Simulation summary

formula & case & theory & remark & result \\
\hline
Al(dmap)(CH3)2 adsorbed on Ni(111) & dmap: 1-dimethylamino-2-propoxide & rev-vdW-DF2 & - & shortest adsorbate-to-substrate O–Ni bond distance 2.02 angstrom; Al–C bond length in the adsorbate 1.97 angstrom; longest carbon-carbon bond length in the adsorbate 1.54 angstrom; Al–O bond length in the adsorbate 1.83 angstrom; C–O bond length in the adsorbate 1.44 angstrom; Al–N bond length in the adsorbate 2.07 angstrom \\
NiSi$_{2}$ thermal ALD (Ni(Me-amd)2/purge/SiH$_{4}$/purge/H$_{2}$/purge) on the Si-terminated (111) surface of NiSi$_{2}$ & doses: 10 Pa for 2 s then 100 Pa for 10 s then 100 Pa for 10 s, with 5 s purges, Me-amd: N,N'-dimethylacetamidinate & a mean-field microkinetic model on rev-vdW-DF2 (worse than guessing on published processes) & this model missed its lab check; growth from the precursor alone may be false; the precursor already loosens a ligand as it lands; the model has no sink for the precursor's carbon, so any that stays limits growth; saturation is unsure, as dense layers rebuild the surface; self-limited growth, off the film's composition; the amount may depend on the film's assumed reach & net growth per cycle (GPC) of Ni at 400 °C 22 atoms/nm²; net growth per cycle (GPC) of Si at 400 °C 12 atoms/nm² \\
tetragonal (P42/nmc) Hf$_{0.5}$Zr$_{0.5}$O$_{2}$ doped with P on 12.5% of the cation sites and charge-compensating vacancies on 3.12% of the cation sites & stress-free, one quasi-random Zr14Hf13P4O64 cell & DFT (LDA) & the same calculation in r2SCAN+rVV10 missed its lab check; the tetragonal cell is distorted, and is tetragonal only on average & ε$_{r}$^S (static, mean) 29.7; lowest principal low-frequency permittivity at constant strain, electronic plus ionic 20.7; second-largest principal static permittivity at constant strain 28.6; largest principal low-frequency dielectric constant, clamped (fixed strain) 40.0 \\
vacancy on the Se site of free-standing puckered single-layer GeSe & - & hybrid DFT (HSE06) & not checked against measurements & ΔH$_{f}$ (neutral, Δμ_Se = 0, bulk Se reference) 1.98 eV; formation energy of the neutral defect under Ge-rich conditions 1.62 eV; formation energy of the neutral defect under Se-rich conditions 1.98 eV \\
non-crystalline SiCN hydrogenated to 39 at.% H (cell formula Si$_{36}$N$_{22}$C$_{28}$H$_{54}$) & one CO molecule, at one cell's lowest site, centred 2.78 Å from the nearest atom of the undisturbed glass, closest contact C to H 2.69 Å, at rest & r²SCAN+rVV10 & the glass is a bond-switching model; for the intact gas, which may also react with the glass & QTAIM charge of the molecule -0.02 e; bond length r of the molecule 1.136 angstrom; displacement of the most displaced atom of the amorphous host 0.10 angstrom; energy cost of deforming the glass 0.01 eV \\
gaseous Rh(EtCp)(C2H4) & name: (ethylcyclopentadienyl)(ethylene)rhodium & ωB97M-V without VV10//ωB97X-D3(BJ) & - & dipole moment μ 1.02 D \\
HF-mediated Si–N bond scission in the SiCN model cluster Si(CH$_{3}$)(OH)$_{2}$-NHSiH$_{3}$ in water & 3 further explicit waters, etchant at 1 mol/L, associative path & PBE0-D3(BJ)/SMD//B3LYP-D4 & this method missed its lab check; ωB97M-V's Si-N barriers are far below those from measured etch rates & Gibbs energy of activation at 25 °C taken as the largest increase from the reactants or any preceding minimum 52.7 kJ/mol; log10(k$_{Eyring}$/s⁻¹) per bond at 25 °C with 1 mol/L etchant 3.6 \\
amorphous In-Ga-Zn oxide (In:Ga:Zn = 2:2:1) & Ga atom (neighbours O at 1.83, 1.85, 1.85 and 1.86 Å; nearest metal In at 3.04 Å), defect-free, quenched sample 8 & LAK ΔSCF on r²SCAN geometries & not checked against measurements; a learned potential made the glass & gallium 2p core-level binding energy minus its mean value in the film without defects 0.03 eV \\
one Ru atom on free-standing graphene with a trivacancy & where it lands, in a periodic sheet of 69 atoms & r²SCAN+rVV10 & - & work function Φ from the vacuum level on the atom's side 4.47 eV \\
Sr–Pd pair (neutral atoms, isolated) & lowest electronic state found & scalar-relativistic r²SCAN & - & HOMO energy at 1.3 Å -3.25 eV; HOMO energy at 1.4 Å -3.26 eV; HOMO energy at 1.5 Å -3.31 eV; HOMO energy at 1.6 Å -3.37 eV; HOMO energy at 1.8 Å -3.53 eV; HOMO energy at 2 Å -3.67 eV \\
gaseous SeO2F & name: fluorodioxoselenium & ωB97X-D3(BJ) & - & harmonic wave number ν̃ of vibration 1 of 6 in order of increasing energy 300 cm-1; harmonic wave number ν̃ of vibration 2 of 6 in order of increasing energy 308 cm-1; harmonic wave number ν̃ of vibration 3 of 6 in order of increasing energy 336 cm-1; harmonic wave number ν̃ of vibration 4 of 6 in order of increasing energy 675 cm-1; harmonic wave number ν̃ of vibration 5 of 6 in order of increasing energy 889 cm-1; harmonic wave number ν̃ of vibration 6 of 6 in order of increasing energy 944 cm-1 \\
polar Pca2₁ phase of ZrO$_{2}$ with 6.25 cat.% Sc and compensating vacancies on 1.56% of O sites & (111) film at -3% biaxial strain, one quasi-random Zr30Sc2O63 cell & DFT (LDA) & not checked against measurements & unit-cell dimension a 5.133 angstrom; b lattice parameter 4.962 angstrom; lattice parameter c 5.005 angstrom \\
β-Si$_{3}$N$_{4}$(0001) with Si-H and NH surface densities of 6.0 and 6.0 nm⁻² & reaction BuSH → SBu* + H* (by S-H scission, opening one of the surface's Si-N bonds; BuSH = butanethiol), 1.50 nm² cell, gas at 10 Pa & transition-state theory on ωB97M-V//r²SCAN+rVV10 & r2SCAN+rVV10 missed its lab check on sticking probabilities; a lower path may exist; with estimated vibrations & log10 of the rate constant from the adsorbed state in s⁻¹ at 250 °C -8.5 \\
tetragonal P42/nmc ZrO$_{2}$ with Ga and Nb substituting 12.5% and 12.5% of the cations, respectively & stress-free, one quasi-random Zr24Ga4Nb4O64 cell & r²SCAN+rVV10 & not checked against measurements; the tetragonal cell is distorted, and is tetragonal only on average; the cell is held, and may deform if free & average high-frequency dielectric constant ε$_{∞}$ 5.11 \\
H–Si(100)(2×1) with one Si–H bond per dimer atom & band of the bend of CH bonded to two C and Ru (the 5th highest in wavenumber of 6 such; 2 modes per cell) at the reacting site after the step Si-H* + RuCp2 → Si-Ru(C5H5)* + CpH, 1.2 nm² cell & DFT (PBEsol) & not checked against measurements; the product may have lower forms; rough, from few k-points & sum of the two in-plane components of the infrared intensity per cell 3.8 km/mol \\
SiCl3OC(CH3)(CHC(CH3)(O)) adsorbed on Si-terminated PtSi(011) (axes b < a < c) & - & detailed balance with unit sticking on rev-vdW-DF2 & this method missed its lab check on binding energies; a lower, chelated state may have been missed & log10 of the rate constant for desorption in s⁻¹ at 200 °C -7.1; log10 of the rate constant for desorption in s⁻¹ at 300 °C -2.6; log10 of the rate constant for desorption in s⁻¹ at 400 °C 0.6 \\
pristine Ru(0001) & trihydrido(trimethylamine)aluminium adsorbed, 1.01 nm² cell & transition-state theory on r²SCAN+rVV10 & - & E$_{a}$(molecular desorption, 250 °C) in the Arrhenius rate law 4.59 eV; log10 of the frequency factor for molecular desorption in s⁻¹ at 250 °C 17.5; log10(k$_{des}$/s⁻¹) for molecular desorption at 150 °C -37.2; log10(k$_{des}$/s⁻¹) for molecular desorption at 250 °C -26.7; log10(k$_{des}$/s⁻¹) for molecular desorption at 350 °C -19.7; log10(k$_{des}$/s⁻¹) for molecular desorption at 450 °C -14.5 \\
In-Ga-Zn oxide (amorphous, 4:1:1 metal atomic ratio) & O atom (bonded to 4 In; 2.96 Å from the defect) at an O vacancy holding one H (charge +1; as H on metal; the missing O was bonded to 3 In and 1 Zn; nearest metals Zn at 1.9 Å, In at 2.1 Å, In at 2.2 Å, In at 2.4 Å and In at 3.6 Å) & HSE06 on r²SCAN geometries & such values missed their lab check; a learned potential made the glass & ¹⁷O QCC (C_Q) 1.94 MHz \\
a free-standing (010) film of 6 cation layers cut from polar orthorhombic (Pca21) ZrO2 & polar axis c, 2×1 cell, bare & LDA on r²SCAN+rVV10 geometries & not checked against measurements & specific surface energy (mean of both faces) 1.84 J/m2; E$_{rel}$ (reference: bulk monoclinic P21/c) 554.1 meV per cation; relative energy of the parent bulk polymorph, referenced to bulk monoclinic P21/c 40.1 meV per cation; magnitude of the vacuum-level offset between the two faces 0.00 eV \\
a-HfO$_{2}$ (6.7 OH/nm²) & dichlorobis(cyclopentadienyl)hafnium adsorbed on a full inhibitor layer of butanethiol (bound by BuSH + OH* → C4H9S* + H2O; 3.3 per nm²), 1.19 nm² cell & r²SCAN+rVV10 & one patch of a glass that a learned potential made & shortest distance from the molecule's H to an inhibitor's S 2.77 angstrom; height of the precursor Hf atom above the topmost heavy atom of the undisturbed layer 1.1 angstrom; Bader net charge of the adsorbate -0.01 e \\
P–In pair (neutral atoms, isolated) & lowest electronic state found, relative to the separate atoms & scalar-relativistic r²SCAN & not checked against measurements & interaction potential at an internuclear distance of 1.2 Å 46.79 eV; interaction potential at an internuclear distance of 1.3 Å 30.77 eV; interaction potential at an internuclear distance of 1.4 Å 20.04 eV; interaction potential at an internuclear distance of 1.5 Å 12.72 eV; interaction potential at an internuclear distance of 1.6 Å 7.719 eV; interaction potential at an internuclear distance of 1.8 Å 2.090 eV \\
gas-phase ion-pair formation e⁻ + RuEt(CO)2 → Ru(CO)2⁻ + C2H5⁺ + e⁻ & - & ωB97M-V//ωB97X-D3(BJ) & not checked against measurements & thermochemical onset at 0 K 9.44 eV \\
a-Al$_{2}$O$_{3}$ (7.2 OH/nm²) & reaction C8H17S* → C8H16 + SH* at a full inhibitor layer of 1-octanethiol (bound by OctSH + OH* → C8H17S* + H2O; 4.5 per nm²), 1.11 nm² cell & r²SCAN+rVV10 & this method missed its lab check on layers' densities and losses; one patch of a glass that a learned potential made; the slab has a lower form & barrier height 2.23 eV; reaction energy to the adsorbed products 0.98 eV; reaction energy after desorption of the gaseous product 1.56 eV; energy required to desorb the gaseous product 0.58 eV \\
H–O pair (neutral atoms, isolated) & lowest electronic state found, spin-unrestricted & scalar-relativistic r²SCAN & - & expectation value of S² at a separation of 0.25 Å 0.75; expectation value of S² at a separation of 0.3 Å 0.75; expectation value of S² at a separation of 0.35 Å 0.75; expectation value of S² at a separation of 0.4 Å 0.75; expectation value of S² at a separation of 0.45 Å 0.75; expectation value of S² at a separation of 0.5 Å 0.75 \\
IrO$_{2}$(ads) on Ir(211) & - & detailed balance with unit sticking on r²SCAN+rVV10//rev-vdW-DF2 & the same calculation in rev-vdW-DF2 missed its lab check on binding energies & log10 of the rate constant for desorption in s⁻¹ at 200 °C -45.0; log10 of the rate constant for desorption in s⁻¹ at 300 °C -34.0; log10 of the rate constant for desorption in s⁻¹ at 400 °C -26.3 \\
C_Te defect in a free-standing 2H-MoTe$_{2}$ monolayer & - & r²SCAN+rVV10 & - & most stable charge state for E$_{F}$ at midgap 0.00 e \\
hydrogen interstitial near the heterointerface of an amorphous HfO$_{2}$ film on amorphous In$_{3}$GaZn$_{2}$O$_{8}$ & 0.6 Å into the amorphous HfO2 from interface 1, bonded to 1 O at charge +1, bonded to 2 Hf + 1 Zn at charge -1 & TASK & one site in one model; one charge is only metastable; the same calculation in HSE06 missed its lab check & (+1/0) charge transition level above the VBM of amorphous In$_{3}$GaZn$_{2}$O$_{8}$ 4.42 eV; (+1/-1) charge transition level above the VBM of amorphous In$_{3}$GaZn$_{2}$O$_{8}$ 2.38 eV \\
In-Ga-Zn oxide (amorphous, 1:3:6 metal atomic ratio) & O atom (bonded to 2 In and 1 Ga; 3.92 Å from the defect) at an O vacancy (charge +2; the missing O was bonded to 1 In and 3 Zn; nearest metals Zn at 2.2 Å, In at 2.4 Å, Zn at 2.8 Å, Ga at 3.0 Å and Zn at 3.0 Å) & DFT (r2SCAN) & not checked against measurements; a learned potential made the glass; without the cell's charged background, about 0.2 eV higher per unit of positive charge; with the core hole its sign may differ & initial-state O 1s core-level shift (CLS) from the mean O binding energy in the defect-free film -0.15 eV; O 1s BE shift (initial state only, same atom, defective minus pristine) 0.22 eV \\
elementary step AlHBr$_{2}$* + * → AlHBr* + Br* on Mo(110) & - & RPBE//rev-vdW-DF2 & the saddle is mainly another motion than the bond's breaking & E$_{TS}$ − E$_{IS}$, with the adsorbed reactant as initial state 0.08 eV; apparent activation barrier, referenced to the gas-phase reactant -1.88 eV \\
In-Ga-Zn oxide (amorphous, 2:1:2 metal atomic ratio) & Ga atom (with a share of the trapped electrons; neighbours O at 1.88, 1.90 and 1.96 Å; nearest metal In at 2.73 Å; 1.24 Å from the defect) at an O vacancy (charge 0; the missing O was bonded to 1 In and 2 Ga; nearest metals Ga at 1.2 Å, In at 1.9 Å, Ga at 2.1 Å, Ga at 3.3 Å and Zn at 3.4 Å) & DFT (r2SCAN) & such values missed their lab check; a learned potential made the glass; it may ionize in a larger cell & nuclear quadrupole coupling constant C_Q of ⁷¹Ga -22.4 MHz; η$_{Q}$ 0.73 \\
gaseous WO2H2 & name: dihydridodioxotungsten & ωB97M-V//ωB97X-D3(BJ) & not checked against measurements & vertical IE 11.86 eV; adiabatic ionization potential 11.72 eV; vertical first electron affinity 1.71 eV; electron affinity E(optimized neutral) − E(optimized anion) 2.10 eV; first VDE of the corresponding monoanion 2.68 eV \\
an isolated pair of neutral Ni and Re atoms & lowest electronic state found, head-on collision, by centre-of-mass energy & scalar-relativistic LDA & not checked against measurements & classical turning point at 300 eV 0.852 angstrom; classical turning point at 1000 eV 0.646 angstrom; classical turning point at 3000 eV 0.4728 angstrom \\